crystal	symmetry	case	theory	remark	result
gas-phase dissociative electron attachment e⁻ + TaCl(OEt) → TaCl⁻ + OEt	-	-	B2GP-PLYP-D3(BJ)//ωB97X-D3(BJ)	not checked against measurements; a ground state's spin is unsure; a structure keeps a stray imaginary mode	thermochemical threshold energy at 0 K 4.44 eV
reaction CuO(iPr-amd)* → Cu(iPr-amd)* + O* on Cu(111)	-	iPr-amd: N,N'-diisopropylacetamidinate	harmonic transition-state theory on rev-vdW-DF2	this method missed its lab check on barriers; the saddle has no imaginary mode on a rigid slab	log10 of the forward rate constant in s⁻¹ (200 °C) 4.9; log10 of the forward rate constant in s⁻¹ (300 °C) 6.3; log10 of the forward rate constant in s⁻¹ (400 °C) 7.2; log10 of the backward rate constant in s⁻¹ (300 °C, per site at unit coverages) 10.1
Si vacancy with added 2 H near the interface of SiO2 on 4H-SiC(11-20)	-	2.3 Å into the 4H-SiC from interface 1	HISS	one site in one model; the same calculation in HSE06 missed its lab check	transition level above valence band of 4H-SiC (-1/-2) 2.80 eV
gallium arsenide GaAs	-	Mn$_{Ga}$ defect	HSE06	this method missed its lab check	highest stable charge 0.00 e; lowest stable charge -1 e
unmodified TiN (100) surface	-	ordered monolayer of the carboxylic acid C13H26O2 (R-COOH → RCOO* + ½ H2, R = dodecyl), 3.2 molecules per nm², 2 per cell	r2SCAN+rVV10 on rev-vdW-DF2 geometries	not checked against measurements	reaction energy per molecule (from the uncoated surface and the gas, negative if favourable) -3.39 eV; work function of the uncoated surface 2.79 eV
the gas-phase reaction BH2F → BHF + H	-	-	a collision-limit estimate on CCSD(T)//PBE0-D3(BJ) with Lindemann falloff	not checked against measurements	log10 of an upper bound on the rate constant in s⁻¹ (300 °C, in 100 Pa of N2) -28.0
aluminum arsenide AlAs	-	Ru$_{Al}$ defect, charge +1, no free-carrier scattering, 1e20 defects/cm³	HSE06 (partly with r2SCAN force constants) + T-matrix and Boltzmann transport	the same calculation in r2SCAN missed its lab check on dopants that give free carriers; the defect's scattering is probably a little low	lattice thermal conductivity at 300 K (free paths limited by boundaries to 20 nm) 7.57 W/(m K); lattice thermal conductivity at 300 K (free paths limited by boundaries to 100 nm) 16.7 W/(m K); lattice thermal conductivity at 300 K (free paths limited by boundaries to 1000 nm) 30.6 W/(m K)
wurtzite GaN	P63mc	interstitial H, charge 0, spin 1/2, about C3v symmetry, nucleus: Ga with 4 N at 1.94 to 1.95 Å, 4.06 Å from the atom with the most spin, mean of 3 alike	HSE06	this charge is never the stable one; the isotropic part lacks core polarization	principal ⁶⁹Ga hyperfine value (smallest in size) 72.1 MHz; principal ⁶⁹Ga hyperfine value (middle in size) 72.1 MHz; principal ⁶⁹Ga hyperfine value (largest in size) 92.5 MHz
N at the coincidence interface of Mo(110) with N-terminated wurtzite AlN(000-1)	-	one solute atom per 0.84 nm², matched at 6:5 surface cells, rotated by 19.5°, AlN strained by 1.4% and -0.6%	r2SCAN	not checked against measurements; an idealized interface, with no sites tried inside the AlN	free-surface segregation energy from an interstitial site in bulk Mo (negative if bound) (solute on the Mo fracture surface) -2.48 eV
(0001) surface of β-Si$_{3}$N$_{4}$ terminated by NH$_{2}$ (6.0 nm⁻²) and NH (6.0 nm⁻²)	-	etch step (*N)2(*NH)SiH + HF(g) → (*N)2SiHF···*NH2 (HF adding across the Si-N back bond (to *NH)), 1.50 nm² cell	r2SCAN+rVV10	-	length of the new Si-F bond in the product 1.72 Å; length of the new N-H bond in the product 1.03 Å
HfSiO$_{4}$ glass	-	one N2 molecule, at one cell's lowest site, centred 2.74 Å from the nearest atom of the undisturbed glass, closest contact N to O 2.69 Å	rev-vdW-DF2 on r2SCAN+rVV10 geometries	not checked against measurements; a learned potential made the glass	solution energy (from the free gas, negative if bound) 0.10 eV
adsorbed NO on W(110)	-	-	optB88-vdW//rev-vdW-DF2	the same calculation in rev-vdW-DF2 missed its lab check; some starts fell apart, so it may be short-lived	adsorption energy (negative if bound) -3.73 eV; formation energy (against NH3(g), H2O(g) and H2(g)) 0.36 eV
monoclinic HfO2	P21/c	Ti on Hf's site next to a vacancy of O, charge 0, spin 1, on the O site with 3 Hf at a mean 2.08 Å, about C1 symmetry, nucleus: O with 4 Hf at 2.10 to 2.30 Å, 6.01 Å from the atom with the most spin	DD-PBE0 on HSE06 geometries	-	isotropic ¹⁷O hyperfine coupling a -5.63 MHz; axial ¹⁷O hyperfine coupling b (A∥ = a + 2b) -0.60 MHz; quadrupole coupling eQVzz/h of ¹⁷O -1.02 MHz; net spin on the atom (in its Voronoi cell) 0.008 electrons
amorphous indium gallium zinc oxide with an atomic ratio of In:Ga:Zn = 2:2:1	-	In atom (bonded to 6 O; 2.55 Å from the defect) at interstitial H (charge +1; as a hydroxyl; nearest metals Ga at 2.5 Å, Ga at 2.5 Å, In at 2.6 Å, Ga at 2.7 Å and In at 3.1 Å)	r2SCAN	such values missed their lab check, which had only other elements; a learned potential made the glass	quadrupole coupling C_Q of ¹¹⁵In -343 MHz; field-gradient asymmetry η 0.32
two-atom system of uncharged Ba and Lu in free space	-	lowest electronic state found, spin-unrestricted	scalar-relativistic r2SCAN	-	net number of unpaired spins (1.8 Å apart) 3; net number of unpaired spins (2 Å apart) 3; net number of unpaired spins (2.2 Å apart) 3; net number of unpaired spins (2.4 Å apart) 3; net number of unpaired spins (2.6 Å apart) 3; net number of unpaired spins (2.8 Å apart) 3
Ru–ring bond cleavage in adsorbed Ru(cyclo[C(CHCH$_{3}$)CHCHCHCHCH]) on Ru(10$\bar{1}$1), giving Ru* and cyclo[C(CHCH$_{3}$)CHCHCHCHCH]*	-	-	r2SCAN+rVV10//rev-vdW-DF2	the same calculation in rev-vdW-DF2 missed its lab check; close to its periodic image, so may depend on the cell's size	activation barrier from the adsorbed reactant 1.20 eV
second intermediate in the aqueous oxidation of the Si-Sn bond of SiH2(OH)-SnH3 (a cluster model of SiGeSn) by HO2⁻	-	3 further explicit waters, etchant at 1 mol/L, multistep oxidation; at this point: with the bond broken and a new group on the center	B3LYP-D4/C-PCM	-	Si-Sn distance (bond to the leaving group) 4.812 Å
gas-phase reaction YCl3 → YCl2 + Cl	-	-	PBE0-D3(BJ)	not checked against measurements	bond dissociation enthalpy at 298 K 509.0 kJ/mol; reaction entropy at 298 K and 1 bar 134 J/(mol K)
gas-phase dissociative ionization e⁻ + ZnEt(OtBu) → ZnEt⁺ + OtBu + 2 e⁻	-	-	B2GP-PLYP-D3(BJ)//ωB97X-D3(BJ)	not checked against measurements	thermochemical threshold energy at 0 K 10.78 eV
Si	-	(Pt$_{Si}$–H$_{i}$) defect complex, net spin 1 μB at charge 0 and 0 μB at charge -1	DD-r2SCAN + one-dimensional multiphonon theory with HSE06 coupling	the spin is unsure; from an extrapolated curve; other routes probably dominate; such values missed their lab check badly, and real capture can be far faster	direct multiphonon capture cross-section at 300 K (hole capture at charge -1) 5.8e-23 cm²
the gas-phase dissociative ionization e⁻ + ZrCl(OEt) → ZrCl + OEt⁺ (rearranged) + 2 e⁻	-	-	CCSD(T)//ωB97X-D3(BJ)	not checked against measurements; a ground state's spin is unsure	thermochemical threshold energy at 0 K 11.77 eV
amorphous indium gallium zinc oxide with an atomic ratio of In:Ga:Zn = 5:1:6	-	Ga atom (bonded to 4 O at 1.82 to 1.89 Å), defect-free, quenched sample 1	LAK on r2SCAN geometries	such values missed their lab check; a learned potential made the glass	quadrupole coupling C_Q of ⁷¹Ga -20.2 MHz
Rh_Ni in NiSi(111) (Ni/Si-terminated, site depth 0.3 Å)	-	axes b < a < c	BEEF-vdW on rescaled rev-vdW-DF2 geometries	the same calculation in rev-vdW-DF2 missed its lab check on pure metals	substitution energy (Rh taken from solid Rh, Ni returned to ferromagnetic solid Ni) -0.66 eV; segregation energy (from the like site 4.0 Å deep, negative if this site is favored) -0.19 eV
p(2×1)-O/Mo(110) (0.5 ML, threefold hollow)	-	C atom (in C2H5S; bonded to 3 H and C) of reacted EtSH (split into C2H5S (on Mo) and H (on Mo)), coverage 0.89 per nm²	r2SCAN on r2SCAN+rVV10 geometries	other products may be lower	Bader charge of C (ground state) 0.04 e